Relaxed structures from a DFT study of the etch step (*O)2SiF2 + H2O(g) → (*O)SiF2(OH) + *OH (H2O breaking the Si-O back bond; once the site has reacted with 1 HF) on α-quartz SiO2(10-10) with 7.6 vicinal silanols per nm²

They can include metastable forms, forms that only their symmetry keeps from distorting, and reference structures, such as a clean host or a free molecule. Many lattices were held, and may come from another functional. Learned potentials proposed many of the starting structures, and made any amorphous part.

A slab (2 F, 22 H, 70 O and 30 Si atoms), relaxed in r2SCAN+rVV10 with the first 50 atoms held:
124
Lattice="11.1211 0 0 0.9374 11.7659 0 0 0 25" pbc="T T F"
O 2.27 1.44 6
O 9.13 3.794 6
O 4.869 6.147 6
O 11.729 8.5 6
O 7.468 10.853 6
H 9.507 0.821 6.15
H 1.326 1.627 6.058
H 5.245 3.174 6.15
H 8.186 3.98 6.058
H 0.985 5.527 6.15
H 3.925 6.333 6.058
H 7.845 7.88 6.15
H 10.785 8.686 6.058
H 3.584 10.234 6.15
H 6.524 11.04 6.058
O 10.154 1.363 6.607
O 5.893 3.716 6.607
O 1.633 6.069 6.607
O 8.493 8.422 6.607
O 4.232 10.776 6.607
Si 2.844 0.477 7.166
Si 9.704 2.83 7.166
Si 5.443 5.183 7.166
Si 1.182 7.536 7.166
Si 8.042 9.889 7.166
O 4.239 1.069 7.729
O 11.099 3.422 7.729
O 6.838 5.776 7.729
O 2.577 8.129 7.729
O 9.437 10.482 7.729
O 1.736 0.404 8.335
O 8.596 2.757 8.335
O 4.335 5.111 8.335
O 11.195 7.464 8.335
O 6.935 9.817 8.335
O 6.589 1.14 8.897
O 2.328 3.493 8.897
O 9.188 5.846 8.897
O 4.928 8.199 8.897
O 11.788 10.553 8.897
Si 5.005 1.33 9.123
Si 0.744 3.684 9.123
Si 7.604 6.037 9.123
Si 3.343 8.39 9.123
Si 10.203 10.743 9.123
Si 8.002 1.723 9.425
Si 3.741 4.076 9.425
Si 10.601 6.429 9.425
Si 6.34 8.782 9.425
Si 2.079 11.135 9.425
O 9.01 0.485 9.647
O 4.733 2.826 9.666
O 0.477 5.183 9.654
O 7.348 7.545 9.651
O 3.091 9.901 9.658
O 4.46 0.254 10.18
O 0.215 2.612 10.216
O 6.998 4.978 10.182
O 2.766 7.351 10.22
O 9.684 9.704 10.242
O 1.039 0.148 10.844
O 7.771 2.5 10.814
O 3.548 4.885 10.81
O 10.396 7.211 10.816
O 6.125 9.554 10.825
Si 0.606 1.619 11.423
Si 7.376 3.966 11.379
Si 3.17 6.342 11.426
Si 10.076 8.673 11.428
Si 5.8 11.028 11.373
H 3.611 11.134 11.89
O 8.664 4.57 12.13
O 1.895 2.179 12.223
O 4.449 6.981 12.181
O 11.389 9.19 12.219
O 7.062 11.557 12.207
O 4.471 11.019 12.328
O 10.43 1.433 12.356
O 6.097 3.812 12.351
O 1.911 6.158 12.415
O 8.796 8.571 12.403
O 11.021 4.647 13.252
O 6.762 7.182 13.324
O 9.443 11.699 13.401
O 4.206 2.358 13.511
Si 9.452 4.894 13.499
Si 6.926 0.187 13.555
Si 2.609 2.565 13.631
Si 5.174 7.289 13.598
Si 9.975 0.585 13.667
Si 5.697 2.979 13.687
Si 1.323 5.325 13.679
Si 8.25 7.7 13.657
Si 0.833 9.52 13.71
O 2.376 9.078 13.844
H 4.437 10.992 13.796
O 6.717 1.742 13.871
O 9.212 6.432 13.908
O 11.929 11.127 13.895
O 2.317 4.091 14.018
O 4.839 8.729 14.232
O 8.942 3.908 14.697
O 4.715 6.128 14.664
O 2.098 1.53 14.796
O 11.144 8.701 14.849
O 4.291 10.928 14.805
O 7.327 11.018 14.785
O 10.124 1.515 14.976
H 9.679 2.392 14.973
O 5.966 3.881 14.995
H 8.011 3.97 14.984
H 5.504 4.758 15.002
O 1.223 6.205 15.01
H 0.744 7.055 15.041
O 8.39 8.58 15.012
H 10.185 8.79 15.03
H 7.962 9.464 15.027
H 6.378 11.014 14.984
H 3.74 11.719 15.046
H 1.167 1.574 15.076
Si 3.465 9.279 15.059
H 4.149 6.483 15.373
F 3.471 7.992 16.066
F 2.603 10.125 16.156

A slab (2 F, 22 H, 70 O and 30 Si atoms), relaxed in r2SCAN+rVV10 with the first 50 atoms held:
124
Lattice="11.1211 0 0 0.9374 11.7659 0 0 0 25" pbc="T T F"
O 2.27 1.44 6
O 9.13 3.794 6
O 4.869 6.147 6
O 11.729 8.5 6
O 7.468 10.853 6
H 9.507 0.821 6.15
H 1.326 1.627 6.058
H 5.245 3.174 6.15
H 8.186 3.98 6.058
H 0.985 5.527 6.15
H 3.925 6.333 6.058
H 7.845 7.88 6.15
H 10.785 8.686 6.058
H 3.584 10.234 6.15
H 6.524 11.04 6.058
O 10.154 1.363 6.607
O 5.893 3.716 6.607
O 1.633 6.069 6.607
O 8.493 8.422 6.607
O 4.232 10.776 6.607
Si 2.844 0.477 7.166
Si 9.704 2.83 7.166
Si 5.443 5.183 7.166
Si 1.182 7.536 7.166
Si 8.042 9.889 7.166
O 4.239 1.069 7.729
O 11.099 3.422 7.729
O 6.838 5.776 7.729
O 2.577 8.129 7.729
O 9.437 10.482 7.729
O 1.736 0.404 8.335
O 8.596 2.757 8.335
O 4.335 5.111 8.335
O 11.195 7.464 8.335
O 6.935 9.817 8.335
O 6.589 1.14 8.897
O 2.328 3.493 8.897
O 9.188 5.846 8.897
O 4.928 8.199 8.897
O 11.788 10.553 8.897
Si 5.005 1.33 9.123
Si 0.744 3.684 9.123
Si 7.604 6.037 9.123
Si 3.343 8.39 9.123
Si 10.203 10.743 9.123
Si 8.002 1.723 9.425
Si 3.741 4.076 9.425
Si 10.601 6.429 9.425
Si 6.34 8.782 9.425
Si 2.079 11.135 9.425
O 0.486 5.19 9.649
O 9.007 0.484 9.652
O 4.746 2.835 9.655
O 7.347 7.543 9.652
O 3.08 9.894 9.652
O 4.441 0.272 10.205
O 11.317 2.64 10.233
O 7.056 4.989 10.213
O 2.788 7.343 10.225
O 9.663 9.694 10.225
O 0.93 0.149 10.818
O 7.814 2.52 10.818
O 3.561 4.864 10.818
O 10.408 7.214 10.819
O 6.102 9.555 10.818
Si 0.651 1.627 11.407
Si 7.558 4.011 11.387
Si 3.187 6.323 11.407
Si 10.046 8.674 11.409
Si 5.921 11.064 11.371
O 7.383 11.579 11.86
O 8.922 4.586 12.042
O 2.024 2.175 12.067
O 4.48 6.906 12.194
O 11.336 9.218 12.224
O 1.928 6.154 12.4
O 8.754 8.537 12.37
O 10.596 1.535 12.508
O 6.386 3.992 12.495
O 4.857 11.11 12.596
O 4.415 2.398 13.158
O 9.611 11.6 13.216
Si 7.097 0.15 13.297
Si 2.825 2.518 13.422
O 11.151 4.644 13.435
O 6.83 7.028 13.38
H 5.259 10.841 13.432
Si 9.568 4.903 13.493
Si 5.869 2.927 13.593
Si 5.246 7.116 13.59
Si 10.044 0.578 13.697
O 6.915 1.707 13.674
Si 1.503 5.258 13.683
Si 8.293 7.668 13.653
O 2.373 9.027 13.749
Si 0.83 9.532 13.681
O 2.544 4.042 13.883
O 9.317 6.447 13.896
O 0.908 11.128 13.951
O 4.908 8.585 14.213
H 2.062 0.674 14.497
O 7.29 11.023 14.45
O 8.961 3.923 14.647
O 2.406 1.559 14.665
O 4.785 6.001 14.7
Si 3.546 9.164 14.823
H 8.036 4.001 14.929
O 11.224 8.694 14.864
H 7.95 9.48 14.919
H 9.576 2.315 15.015
O 1.66 6.147 15.028
H 3.879 6.052 15.048
O 8.384 8.597 14.978
O 9.875 1.387 15.067
O 5.944 3.612 15.07
H 5.513 4.494 15.114
H 1.125 6.951 15.135
H 10.27 8.771 15.059
H 6.788 11.577 15.119
F 3.808 10.668 15.23
H 4.041 1.023 15.709
O 4.949 0.852 16.016
H 5.336 1.727 16.16
F 3.179 8.416 16.156

A slab (2 F, 22 H, 70 O and 30 Si atoms), relaxed in r2SCAN+rVV10 with the first 50 atoms held:
124
Lattice="11.1211 0 0 0.9374 11.7659 0 0 0 25" pbc="T T F"
O 2.27 1.44 6
O 9.13 3.794 6
O 4.869 6.147 6
O 11.729 8.5 6
O 7.468 10.853 6
H 9.507 0.821 6.15
H 1.326 1.627 6.058
H 5.245 3.174 6.15
H 8.186 3.98 6.058
H 0.985 5.527 6.15
H 3.925 6.333 6.058
H 7.845 7.88 6.15
H 10.785 8.686 6.058
H 3.584 10.234 6.15
H 6.524 11.04 6.058
O 10.154 1.363 6.607
O 5.893 3.716 6.607
O 1.633 6.069 6.607
O 8.493 8.422 6.607
O 4.232 10.776 6.607
Si 2.844 0.477 7.166
Si 9.704 2.83 7.166
Si 5.443 5.183 7.166
Si 1.182 7.536 7.166
Si 8.042 9.889 7.166
O 4.239 1.069 7.729
O 11.099 3.422 7.729
O 6.838 5.776 7.729
O 2.577 8.129 7.729
O 9.437 10.482 7.729
O 1.736 0.404 8.335
O 8.596 2.757 8.335
O 4.335 5.111 8.335
O 11.195 7.464 8.335
O 6.935 9.817 8.335
O 6.589 1.14 8.897
O 2.328 3.493 8.897
O 9.188 5.846 8.897
O 4.928 8.199 8.897
O 11.788 10.553 8.897
Si 5.005 1.33 9.123
Si 0.744 3.684 9.123
Si 7.604 6.037 9.123
Si 3.343 8.39 9.123
Si 10.203 10.743 9.123
Si 8.002 1.723 9.425
Si 3.741 4.076 9.425
Si 10.601 6.429 9.425
Si 6.34 8.782 9.425
Si 2.079 11.135 9.425
O 9.011 0.485 9.65
O 4.743 2.834 9.656
O 0.481 5.186 9.655
O 7.347 7.544 9.651
O 3.082 9.896 9.664
O 4.449 0.263 10.191
O 11.327 2.62 10.222
O 7.054 4.986 10.212
O 2.79 7.347 10.227
O 9.656 9.695 10.218
O 0.985 0.139 10.841
O 7.804 2.512 10.819
O 3.552 4.865 10.816
O 10.401 7.215 10.816
O 6.085 9.549 10.817
Si 0.637 1.627 11.419
Si 7.543 4.003 11.39
Si 3.199 6.328 11.409
Si 10.039 8.676 11.405
Si 5.757 11.023 11.403
O 8.911 4.575 12.04
H 3.627 11.06 11.967
O 1.992 2.17 12.11
O 4.51 6.901 12.171
O 11.342 9.221 12.199
O 7.084 11.524 12.153
O 1.943 6.182 12.408
O 8.752 8.549 12.37
O 4.484 11 12.413
O 10.543 1.509 12.465
O 6.366 3.971 12.489
O 9.513 11.616 13.13
O 4.386 2.382 13.162
O 11.16 4.642 13.408
O 6.853 7.013 13.39
Si 7.017 0.141 13.452
Si 2.804 2.537 13.46
Si 9.577 4.91 13.478
Si 5.831 2.936 13.613
Si 5.266 7.153 13.57
Si 9.947 0.569 13.652
Si 1.5 5.281 13.685
Si 8.31 7.673 13.658
O 2.424 9.152 13.652
Si 0.847 9.543 13.65
O 6.871 1.72 13.751
O 2.549 4.072 13.886
O 9.35 6.459 13.864
O 11.933 11.13 13.94
O 4.966 8.653 14.118
H 2.199 0.683 14.605
O 8.959 3.952 14.646
O 2.358 1.627 14.724
O 4.765 6.084 14.706
Si 3.623 9.282 14.709
O 7.47 11.055 14.749
O 11.305 8.645 14.829
H 8.037 4.058 14.928
O 9.752 1.382 15.013
H 9.475 2.317 14.966
O 1.63 6.17 15.029
O 8.433 8.576 14.992
H 8.014 9.473 15.001
O 5.873 3.67 15.065
H 5.446 4.556 15.086
H 3.866 6.176 15.064
H 1.115 6.994 15.107
H 10.356 8.713 15.054
F 3.86 10.77 15.177
H 6.861 11.568 15.349
H 4.057 1.075 15.848
F 3.229 8.505 16.025
O 4.968 0.937 16.151
H 5.339 1.826 16.24

A slab (2 F, 22 H, 70 O and 30 Si atoms), relaxed in r2SCAN+rVV10 with the first 50 atoms held:
124
Lattice="11.1211 0 0 0.9374 11.7659 0 0 0 25" pbc="T T F"
O 2.27 1.44 6
O 9.13 3.794 6
O 4.869 6.147 6
O 11.729 8.5 6
O 7.468 10.853 6
H 9.507 0.821 6.15
H 1.326 1.627 6.058
H 5.245 3.174 6.15
H 8.186 3.98 6.058
H 0.985 5.527 6.15
H 3.925 6.333 6.058
H 7.845 7.88 6.15
H 10.785 8.686 6.058
H 3.584 10.234 6.15
H 6.524 11.04 6.058
O 10.154 1.363 6.607
O 5.893 3.716 6.607
O 1.633 6.069 6.607
O 8.493 8.422 6.607
O 4.232 10.776 6.607
Si 2.844 0.477 7.166
Si 9.704 2.83 7.166
Si 5.443 5.183 7.166
Si 1.182 7.536 7.166
Si 8.042 9.889 7.166
O 4.239 1.069 7.729
O 11.099 3.422 7.729
O 6.838 5.776 7.729
O 2.577 8.129 7.729
O 9.437 10.482 7.729
O 1.736 0.404 8.335
O 8.596 2.757 8.335
O 4.335 5.111 8.335
O 11.195 7.464 8.335
O 6.935 9.817 8.335
O 6.589 1.14 8.897
O 2.328 3.493 8.897
O 9.188 5.846 8.897
O 4.928 8.199 8.897
O 11.788 10.553 8.897
Si 5.005 1.33 9.123
Si 0.744 3.684 9.123
Si 7.604 6.037 9.123
Si 3.343 8.39 9.123
Si 10.203 10.743 9.123
Si 8.002 1.723 9.425
Si 3.741 4.076 9.425
Si 10.601 6.429 9.425
Si 6.34 8.782 9.425
Si 2.079 11.135 9.425
O 7.348 7.544 9.65
O 9.011 0.485 9.651
O 4.743 2.835 9.657
O 0.48 5.186 9.655
O 3.082 9.896 9.66
O 4.456 0.268 10.2
O 0.208 2.62 10.219
O 7.04 4.988 10.21
O 2.784 7.345 10.219
O 9.655 9.696 10.22
O 1.002 0.146 10.839
O 7.795 2.511 10.817
O 3.538 4.864 10.816
O 10.398 7.212 10.816
O 6.096 9.551 10.818
Si 0.62 1.623 11.416
Si 7.491 3.992 11.393
Si 3.176 6.327 11.407
Si 10.041 8.674 11.405
Si 5.774 11.025 11.409
H 3.657 11.154 12.036
O 8.836 4.571 12.082
O 7.117 11.524 12.145
O 1.935 2.175 12.173
O 4.479 6.894 12.183
O 11.346 9.224 12.19
O 10.484 1.481 12.406
O 1.898 6.198 12.382
O 8.76 8.547 12.376
O 4.523 10.999 12.438
O 6.279 3.924 12.455
O 9.497 11.638 13.248
O 4.325 2.356 13.286
O 11.119 4.636 13.388
O 6.839 7.013 13.363
Si 6.984 0.142 13.486
Si 2.744 2.562 13.519
Si 9.537 4.906 13.499
Si 5.79 2.935 13.641
Si 5.255 7.16 13.568
Si 0.854 9.548 13.641
Si 9.966 0.576 13.651
Si 1.446 5.313 13.664
Si 8.291 7.674 13.657
O 2.424 9.146 13.66
O 6.833 1.721 13.785
O 2.511 4.12 13.872
O 9.324 6.456 13.888
O 11.945 11.135 13.92
O 4.964 8.656 14.117
O 8.951 3.943 14.681
O 4.77 6.091 14.715
Si 3.618 9.272 14.728
O 2.337 1.628 14.781
O 11.284 8.669 14.82
O 7.403 11.044 14.757
H 1.415 1.523 15.048
O 9.974 1.454 14.999
H 9.581 2.351 14.97
H 8.022 4.017 14.955
O 1.541 6.199 15.009
O 8.395 8.579 14.991
H 10.335 8.745 15.037
H 7.959 9.468 15.003
O 5.894 3.708 15.068
H 5.463 4.593 15.087
H 3.881 6.198 15.091
H 1.035 7.03 15.082
F 3.85 10.728 15.254
H 6.754 11.536 15.339
H 3.925 0.896 15.775
F 3.222 8.425 16.005
O 4.826 0.822 16.132
H 5.138 1.727 16.254

A slab (2 F, 22 H, 70 O and 30 Si atoms), relaxed in r2SCAN+rVV10 with the first 50 atoms held:
124
Lattice="11.1211 0 0 0.9374 11.7659 0 0 0 25" pbc="T T F"
O 2.27 1.44 6
O 9.13 3.794 6
O 4.869 6.147 6
O 11.729 8.5 6
O 7.468 10.853 6
H 9.507 0.821 6.15
H 1.326 1.627 6.058
H 5.245 3.174 6.15
H 8.186 3.98 6.058
H 0.985 5.527 6.15
H 3.925 6.333 6.058
H 7.845 7.88 6.15
H 10.785 8.686 6.058
H 3.584 10.234 6.15
H 6.524 11.04 6.058
O 10.154 1.363 6.607
O 5.893 3.716 6.607
O 1.633 6.069 6.607
O 8.493 8.422 6.607
O 4.232 10.776 6.607
Si 2.844 0.477 7.166
Si 9.704 2.83 7.166
Si 5.443 5.183 7.166
Si 1.182 7.536 7.166
Si 8.042 9.889 7.166
O 4.239 1.069 7.729
O 11.099 3.422 7.729
O 6.838 5.776 7.729
O 2.577 8.129 7.729
O 9.437 10.482 7.729
O 1.736 0.404 8.335
O 8.596 2.757 8.335
O 4.335 5.111 8.335
O 11.195 7.464 8.335
O 6.935 9.817 8.335
O 6.589 1.14 8.897
O 2.328 3.493 8.897
O 9.188 5.846 8.897
O 4.928 8.199 8.897
O 11.788 10.553 8.897
Si 5.005 1.33 9.123
Si 0.744 3.684 9.123
Si 7.604 6.037 9.123
Si 3.343 8.39 9.123
Si 10.203 10.743 9.123
Si 8.002 1.723 9.425
Si 3.741 4.076 9.425
Si 10.601 6.429 9.425
Si 6.34 8.782 9.425
Si 2.079 11.135 9.425
O 9.013 0.485 9.649
O 4.739 2.832 9.655
O 0.482 5.187 9.653
O 7.346 7.544 9.651
O 3.084 9.9 9.652
O 4.472 0.278 10.221
O 11.325 2.618 10.215
O 7.048 4.982 10.207
O 2.794 7.358 10.236
O 9.625 9.691 10.2
O 1.003 0.149 10.843
O 7.793 2.497 10.819
O 3.592 4.892 10.811
O 10.384 7.211 10.812
O 6.091 9.544 10.823
Si 0.665 1.649 11.418
Si 7.499 3.983 11.388
Si 3.214 6.345 11.424
Si 10 8.67 11.39
Si 5.719 10.999 11.415
H 3.619 11.417 11.857
O 2.047 2.188 12.059
O 8.857 4.542 12.061
O 4.492 6.974 12.21
O 11.291 9.234 12.171
O 4.34 10.935 12.295
O 6.988 11.461 12.284
O 6.281 3.902 12.436
O 1.942 6.154 12.393
O 8.713 8.525 12.352
O 10.586 1.543 12.479
H 3.164 9.684 13.011
O 9.51 11.676 13.031
O 4.365 2.305 13.298
O 11.158 4.591 13.357
O 6.862 6.945 13.395
Si 7.034 0.162 13.46
Si 2.77 2.504 13.489
Si 9.579 4.87 13.471
O 2.506 9.126 13.467
Si 0.951 9.545 13.547
Si 9.959 0.566 13.616
Si 5.281 7.206 13.599
Si 8.319 7.622 13.64
Si 5.807 2.94 13.651
Si 1.488 5.25 13.663
O 6.853 1.72 13.811
O 9.392 6.433 13.825
O 2.537 4.049 13.884
O 11.926 11.113 13.886
O 5.148 8.731 14.154
O 2.145 1.585 14.648
O 8.974 3.936 14.664
O 4.741 6.17 14.744
H 2.467 0.69 14.802
O 11.524 8.617 14.784
O 7.579 11.042 14.79
H 8.044 4.038 14.932
O 9.692 1.323 15.001
H 9.465 2.273 14.975
O 5.933 3.763 15.038
O 1.571 6.148 15.004
H 1.077 6.993 14.994
O 8.489 8.508 14.982
H 10.583 8.654 15.03
H 8.084 9.401 14.998
H 5.474 4.629 15.071
H 3.836 6.277 15.082
F 4.316 10.899 15.267
Si 4.65 9.373 15.548
H 7.63 11.499 15.636
H 2.578 8.604 15.849
O 3.44 8.614 16.278
F 5.844 9.38 16.572

A slab (2 F, 22 H, 70 O and 30 Si atoms), relaxed in r2SCAN+rVV10 with the first 50 atoms held:
124
Lattice="11.1211 0 0 0.9374 11.7659 0 0 0 25" pbc="T T F"
O 2.27 1.44 6
O 9.13 3.794 6
O 4.869 6.147 6
O 11.729 8.5 6
O 7.468 10.853 6
H 9.507 0.821 6.15
H 1.326 1.627 6.058
H 5.245 3.174 6.15
H 8.186 3.98 6.058
H 0.985 5.527 6.15
H 3.925 6.333 6.058
H 7.845 7.88 6.15
H 10.785 8.686 6.058
H 3.584 10.234 6.15
H 6.524 11.04 6.058
O 10.154 1.363 6.607
O 5.893 3.716 6.607
O 1.633 6.069 6.607
O 8.493 8.422 6.607
O 4.232 10.776 6.607
Si 2.844 0.477 7.166
Si 9.704 2.83 7.166
Si 5.443 5.183 7.166
Si 1.182 7.536 7.166
Si 8.042 9.889 7.166
O 4.239 1.069 7.729
O 11.099 3.422 7.729
O 6.838 5.776 7.729
O 2.577 8.129 7.729
O 9.437 10.482 7.729
O 1.736 0.404 8.335
O 8.596 2.757 8.335
O 4.335 5.111 8.335
O 11.195 7.464 8.335
O 6.935 9.817 8.335
O 6.589 1.14 8.897
O 2.328 3.493 8.897
O 9.188 5.846 8.897
O 4.928 8.199 8.897
O 11.788 10.553 8.897
Si 5.005 1.33 9.123
Si 0.744 3.684 9.123
Si 7.604 6.037 9.123
Si 3.343 8.39 9.123
Si 10.203 10.743 9.123
Si 8.002 1.723 9.425
Si 3.741 4.076 9.425
Si 10.601 6.429 9.425
Si 6.34 8.782 9.425
Si 2.079 11.135 9.425
O 9.013 0.485 9.649
O 4.74 2.832 9.654
O 0.481 5.186 9.654
O 7.343 7.543 9.653
O 3.087 9.9 9.652
O 4.473 0.274 10.216
O 0.209 2.62 10.221
O 7.071 4.984 10.219
O 2.772 7.35 10.218
O 9.612 9.688 10.194
O 1.002 0.145 10.841
O 7.81 2.501 10.822
O 3.586 4.889 10.809
O 10.372 7.21 10.812
O 6.099 9.547 10.826
Si 0.691 1.648 11.414
Si 7.527 3.987 11.4
Si 3.188 6.342 11.409
Si 10.007 8.677 11.388
Si 5.745 11.009 11.413
H 3.662 11.447 11.893
O 2.09 2.178 12.026
O 8.882 4.533 12.099
O 11.303 9.259 12.135
O 4.467 6.979 12.179
O 7.036 11.485 12.246
O 4.387 10.968 12.326
O 6.3 3.911 12.437
O 1.922 6.131 12.381
O 8.739 8.534 12.384
O 10.647 1.554 12.514
H 3.214 9.694 12.981
O 9.556 11.701 12.994
O 4.395 2.297 13.284
O 6.833 6.916 13.332
O 2.539 9.095 13.346
Si 7.085 0.189 13.419
Si 2.798 2.479 13.466
O 11.161 4.641 13.46
Si 9.573 4.873 13.526
Si 0.998 9.517 13.508
Si 10.01 0.549 13.621
Si 5.826 2.947 13.648
Si 5.256 7.203 13.562
Si 8.269 7.609 13.628
Si 1.524 5.252 13.686
O 6.883 1.735 13.81
O 2.539 4.016 13.869
O 9.331 6.429 13.888
O 11.953 11.079 13.889
O 5.164 8.734 14.111
O 2.187 1.524 14.605
O 8.972 3.918 14.704
O 4.711 6.192 14.726
O 11.569 8.541 14.7
O 7.649 11.048 14.744
H 2.569 0.659 14.79
H 8.1 9.478 14.859
O 9.719 1.288 15.012
H 9.487 2.236 14.993
O 5.932 3.773 15.035
H 8.039 4.009 14.964
O 1.755 6.15 15.013
H 3.77 6.249 14.99
H 1.328 7.032 15.038
O 8.296 8.515 14.979
H 10.648 8.589 14.989
H 5.465 4.635 15.061
F 4.515 10.885 15.395
Si 4.842 9.342 15.572
H 7.659 11.499 15.595
F 3.534 8.704 16.172
H 6.855 8.74 16.29
O 6.046 9.165 16.617

A slab (2 F, 22 H, 70 O and 30 Si atoms), relaxed in r2SCAN+rVV10 with the first 50 atoms held:
124
Lattice="11.1211 0 0 0.9374 11.7659 0 0 0 25" pbc="T T F"
O 2.27 1.44 6
O 9.13 3.794 6
O 4.869 6.147 6
O 11.729 8.5 6
O 7.468 10.853 6
H 1.326 1.627 6.058
H 8.186 3.98 6.058
H 3.925 6.333 6.058
H 10.785 8.686 6.058
H 6.524 11.04 6.058
H 9.506 0.821 6.15
H 5.246 3.174 6.15
H 0.985 5.527 6.15
H 7.845 7.88 6.15
H 3.584 10.234 6.15
O 10.154 1.363 6.607
O 5.894 3.716 6.607
O 1.632 6.069 6.607
O 8.493 8.422 6.607
O 4.232 10.776 6.607
Si 2.844 0.477 7.166
Si 9.704 2.83 7.166
Si 5.443 5.183 7.166
Si 1.182 7.536 7.166
Si 8.042 9.89 7.166
O 4.239 1.069 7.729
O 11.099 3.422 7.729
O 6.838 5.776 7.729
O 2.577 8.129 7.729
O 9.437 10.482 7.729
O 1.736 0.404 8.334
O 8.596 2.757 8.334
O 4.335 5.11 8.334
O 11.196 7.464 8.334
O 6.935 9.817 8.334
O 6.589 1.14 8.897
O 2.328 3.493 8.897
O 9.188 5.846 8.897
O 4.928 8.199 8.897
O 11.788 10.552 8.897
Si 5.005 1.33 9.123
Si 0.744 3.684 9.123
Si 7.604 6.037 9.123
Si 3.343 8.39 9.123
Si 10.203 10.743 9.123
Si 8.002 1.723 9.425
Si 3.741 4.076 9.425
Si 10.601 6.429 9.425
Si 6.34 8.782 9.425
Si 2.079 11.135 9.425
O 9.006 0.483 9.646
O 4.741 2.833 9.658
O 0.479 5.185 9.654
O 7.349 7.546 9.651
O 3.087 9.898 9.663
O 4.431 0.272 10.188
O 11.32 2.616 10.213
O 7.008 4.98 10.189
O 2.752 7.342 10.205
O 9.732 9.708 10.267
O 1.015 0.153 10.841
O 7.781 2.505 10.813
O 3.514 4.86 10.814
O 10.418 7.208 10.821
O 6.143 9.573 10.817
Si 0.571 1.619 11.422
Si 7.401 3.971 11.384
Si 3.171 6.33 11.398
Si 10.133 8.672 11.442
Si 5.786 11.045 11.38
H 3.63 11.133 11.978
O 8.707 4.571 12.116
O 4.51 6.93 12.071
O 1.846 2.192 12.234
O 7.061 11.616 12.174
O 10.382 1.429 12.34
O 11.468 9.14 12.25
O 6.133 3.823 12.366
O 1.948 6.204 12.438
O 8.852 8.596 12.416
O 4.494 10.938 12.372
O 11.07 4.635 13.247
O 6.876 6.992 13.18
H 4.748 9.523 13.254
O 4.196 2.366 13.438
Si 5.306 7.308 13.42
O 9.384 11.725 13.449
Si 9.5 4.902 13.478
Si 6.856 0.199 13.575
Si 2.608 2.575 13.614
Si 8.285 7.659 13.611
Si 9.917 0.614 13.669
Si 5.67 2.997 13.686
Si 1.358 5.337 13.681
O 5.149 8.852 13.846
Si 0.798 9.541 13.764
O 6.671 1.756 13.934
O 9.32 6.451 13.882
O 11.864 11.147 13.894
O 2.368 4.117 14.003
O 2.355 9.199 14.118
O 8.963 3.945 14.691
O 4.787 6.365 14.653
O 7.208 10.996 14.749
O 2.11 1.57 14.804
O 11.061 8.72 14.864
H 6.246 10.948 14.904
O 10.113 1.547 14.969
H 9.673 2.426 14.979
O 5.855 3.932 14.987
H 8.038 4.028 14.979
H 5.43 4.819 14.977
O 1.236 6.226 15.01
H 0.68 7.026 15.036
O 8.274 8.527 14.978
H 10.101 8.814 15.024
H 7.827 9.405 14.966
H 1.177 1.612 15.077
H 2.876 0.029 15.2
H 4.248 6.807 15.324
O 4.192 10.895 15.322
Si 3.108 9.712 15.475
F 3.76 8.464 16.197
F 1.978 10.215 16.462
